Calculated properties

| Compound | Case | Functional | Remark | Quadrupole coupling eQVzz/h of ⁷³Ge [MHz] | Net spin on the atom (in its Voronoi cell) [electrons] |
|---|---|---|---|---|---|
| rutile GeO₂ | As_Ge center, charge 0, spin 1/2, about D2h symmetry, nucleus: Ge with 6 O at 1.86 to 1.91 Å, 3.45 Å from the atom with the most spin, mean of 4 alike | r²SCAN on HSE06 geometries | this charge is never the stable one | 17.4 | 0.006 |